Simulation summary

Formula & Symmetry & System & Method & Result \\
\hline
KCsTeSe & P3m1 & +1.2% uniaxial strain along [11-20] & PBEsol & computed E$_{gap}$ 0.5 eV \\
MgCdS2 & P3m1 & on the lattice of MgZnS2 & LDA & direction-averaged hole mass m$_{h}$ (harmonic mean) 0.508 m0 \\